When PdCd2Ga [Fmmm, #69] (on the lattice of PdAu2Ga) is calculated with HISS, the electronic density of states near the Fermi level (within about 0.4 eV) is 0.250 states/eV per atom. We ran MS2 on ZrW2AlC2 [P63/mmc, #194] and found that its electronic density of states near the Fermi level (within about 0.4 eV) is 0.442 states/eV per atom. We ran AM05 on Sr2Mg2Ag4Al3In [Cm] and found that its electronic density of states near the Fermi level (within about 0.4 eV) is 0.413 states/eV per atom. When Hf2TaNb3C4 [C2] is calculated with r²SCAN, the electronic density of states near the Fermi level (within about 0.4 eV) is 0.309 states/eV per atom, the frequency of the highest optical mode at Γ in the computed cell is 679.3 cm^-1 and the energy of mixing ΔE_mix (reference states: HfNb2C2 and HfTa2C2, both in space group Immm) is -1.238 meV atom⁻¹. We ran HSE on W2InGaO8 [Imm2, #44] (at 4.5 GPa) and found that its electronic density of states near the Fermi level (within about 0.4 eV) is 0.295 states/eV per atom. We ran GGA-PBEsol on Nb5Mo3C4 [Cm, #8] and found that its electronic density of states near the Fermi level (within about 0.4 eV) is 0.432 states/eV per atom, its G_Hill is 137.2 GPa, its VRH Young's modulus is 347.8 GPa, its frequency of the highest optical mode at Γ in the computed cell is 675.4 cm^-1, its energy of mixing ΔE_mix (reference states: Mo2C and Nb2C, both in space group P-3m1) is -29.20 meV atom⁻¹ and its Poisson's ratio (Hill) is 0.267. When Sr2Ag3AuAl6 [P-6m2] is calculated with GGA-PBEsol, the electronic density of states near the Fermi level (within about 0.4 eV) is 0.298 states/eV per atom, the G_Hill is 48.31 GPa, the VRH Young's modulus is 120.6 GPa, the frequency of the highest optical mode at Γ in the computed cell is 370.0 cm^-1, the energy of mixing ΔE_mix (reference states: SrAg2Al3 and SrAu2Al3, both in space group P6/mmm) is -0.732 meV atom⁻¹ and the Poisson's ratio (Hill) is 0.248. We ran r²SCAN on SnPbGe3Si3 [Pm, #6] and found that its electronic density of states near the Fermi level (within about 0.4 eV) is 0.061 states/eV per atom. We ran r²SCAN+rVV10 on Ti2VAlC2 [P3m1, #156] (on the lattice of Ti2NbAlC2) and found that its electronic density of states near the Fermi level (within about 0.4 eV) is 0.380 states/eV per atom. When La2W4PbSiGe2C2 [I4mm, #107] is calculated with HISS, the electronic density of states near the Fermi level (within about 0.4 eV) is 0.284 states/eV per atom and the energy of mixing ΔE_mix (reference states: La2W4SiGe3C2 and La2W4Pb3SiC2, both in space group I4mm) is -1.939 meV atom⁻¹. When Ti2WC2Si [P3m1] is calculated with vdW-DF2, the electronic density of states near the Fermi level (within about 0.4 eV) is 0.454 states/eV per atom. When Ba3MgZn2Cu6 [C2/m] is calculated with HSE (remark: doubtful), the electronic density of states near the Fermi level (within about 0.4 eV) is 0.434 states/eV per atom. When BaAg3Pb [Fmm2, #42] is calculated with optB88-vdW, the electronic density of states near the Fermi level (within about 0.4 eV) is 0.464 states/eV per atom. We ran DFT-LDA on SnZr3SeTe7 [Pm, #6] and found that its electronic density of states near the Fermi level (within about 0.4 eV) is 0.348 states/eV per atom. When HfRh [P21/m] is calculated with GGA-PBEsol, the electronic density of states near the Fermi level (within about 0.4 eV) is 0.617 states/eV per atom and the frequency of the highest optical mode at Γ in the computed cell is 199.9 cm^-1. When TiMo5Al2C4 [P3m1, #156] (on the lattice of TiNb5Al2C4) is calculated with GGA-PBEsol, the electronic density of states near the Fermi level (within about 0.4 eV) is 0.705 states/eV per atom.